Calculated properties

We ran RPBE on Al substituting for Si at the (211) twin boundary in C11b WSi2 (one solute atom per 0.85 nm²) (remark: not checked against measurements) and found that its E_seg,min (from a substitutional site in bulk WSi2, negative if bound) is -0.52 eV.
When F replacing O (FO) in α-BeO (charge +1, atom: O with 4 Be at 1.58 to 1.68 Å, 2.7 Å from the defect) is calculated with r2SCAN meta-GGA, the ground-state partial charge on oxygen from Bader analysis is -1.72 e and the shift in the QTAIM atomic charge of O from its value in the defect-free crystal is 0.00 e.
When the reaction Cu(iPr-amd)* + H* → Cu* + HiPr-amd* on Al-terminated θ-CuAl2(001) (HiPr-amd: N,N'-diisopropylacetamidine, iPr-amd: N,N'-diisopropylacetamidinate) is calculated with r2SCAN+rVV10//rev-vdW-DF2 (remark: this method puts whole depositions too far uphill; the surface itself rearranges), the energy of reaction with all species adsorbed separately is -0.15 eV.
When S replacing O (SO) in monoclinic HfO2 (space group P2_1/c, no. 14) (O site, CN = 3 (Hf), d_avg = 2.08 Å, M = 1 μB (q = +3), 0 μB (q = +2)) is calculated with HSE06 hybrid DFT (remark: it has rearranged away from the named sites; one charge is never the lowest (negative U); the host also self-traps holes; such barriers missed their lab check, and real ones can be far lower), the classical barrier for hole capture at charge state +2 (configuration-coordinate diagram) is 0.03 eV and the non-radiative hole-capture barrier by Marcus theory, starting from charge state +2 is 0.04 eV.
When an isolated pair of neutral Sc and Nb atoms (lowest electronic state found, classical scattering by the repulsive part of the potential, by centre-of-mass energy) is calculated with scalar-relativistic PBE0 (remark: not checked against measurements), the momentum-transport cross section for collisions at 100 eV is 3.89 Å², the momentum-transport cross section for collisions at 300 eV is 2.43 Å², the momentum-transport cross section for collisions at 1000 eV is 1.31 Å² and the momentum-transport cross section for collisions at 3000 eV is 0.642 Å².
We ran rev-vdW-DF2//r2SCAN+rVV10 on the removal of one surface atom as NiCl2(g) on (010) surface of NiSi (indexed in Pnma with b as the shortest axis), initially clean, following adsorption of 10.6 chlorine atoms per nm² (periodic surface cell, 1.13 nm² in area) (remark: not checked against measurements; a rebuilt layer, which a real surface needn't reach; an upper bound; the starting surface has a lower form) and found that its lowest removal energy found among the sites, with any ligands supplied by the surface is 4.20 eV.
When an isolated 1.73 nm thick (0001) slab of hexagonal Os (space group P6_3/mmc, no. 194) (d = 8 ML, current parallel to [1-100], T = 300 K) is calculated with RPBE on rescaled r2SCAN geometries (remark: not checked against measurements), the ballistic Landauer conductance per width is 29.5 G₀/nm, the area-normalized ballistic conductance is 1.31 ×10¹⁵ S/m², the ballistic conductance per unit area relative to bulk is 1.17 and the σ/σ_bulk in the constant relaxation time approximation with τ = τ_bulk is 1.00.
We ran rev-vdW-DF2//r2SCAN+rVV10 on an inhibitor layer of benzoic acid (bound by PhCOOH + OH* → C7H5O2* + H2O) on methyl-terminated amorphous SiO2 with residual OH (2.8 Si-CH3 and 1.4 OH per nm²), a model of SiOCH (1.45 nm² of surface per supercell) (remark: r2SCAN+rVV10 missed its lab check on layers' densities and losses; another form might fill its gaps; one patch of a glass that a learned potential made; the slab may have a lower form; this layer may not form) and found that its coverage at saturation, defined by site exhaustion or by further molecules gaining over 0.6 eV less than the first is 0.7 molecules per nm².
When an O atom (bonded to 2 Ga and 1 Zn; 3.26 Å from the defect) at interstitial H (charge -1; as a hydroxyl; nearest metals Ga at 2.3 Å, Zn at 2.6 Å, In at 2.8 Å, In at 2.8 Å and Zn at 2.9 Å) in low-density non-crystalline InGaZnO4 (mass density 5.53 g/cm³) is calculated with HSE06 on r2SCAN geometries (remark: such values missed their lab check; a learned potential made the glass; it may ionize in a larger cell; metals trap two of the electrons, and in HSE06 such forms are almost never as stable as charge +1; includes a lasting rearrangement of the glass), the NQCC C_Q for ¹⁷O is 5.62 MHz.
We ran r2SCAN+rVV10 on a free-standing (100) film of 8 cation layers cut from body-centred tetragonal (P42/mnm) GaN (indexed on a 5.5 × 5.5 × 3.2 Å cell, bare) (remark: not checked against measurements) and found that its average bond length of 3-fold coordinated surface N is 1.85 angstrom, its mean Bader charge of 3-coordinate nitrogen at the surface is -1.56 e, its average bond length of 4-fold coordinated surface N is 1.95 angstrom and its mean Bader charge of 4-coordinate nitrogen at the surface is -1.61 e.
When intact adsorbed BuNH2 on Ru(0001) (clean surface) (surface coverage 0.99 nm⁻²) is calculated with r2SCAN on r2SCAN+rVV10 geometries, the work function Φ of the adsorbate/substrate system is 3.79 eV.
We ran r2SCAN meta-GGA on Si at the Σ3 symmetric tilt boundary with (111) boundary plane and [1-10] tilt axis in fcc Ir (energetically preferred site, 0.77 nm² of boundary area per solute atom) and found that its d_min(Si-Ir) at the Si solute is 2.67 angstrom, its net Bader charge of the Si solute is 1.03 e and its Voronoi volume V_V of solute Si is 13.8 Å3.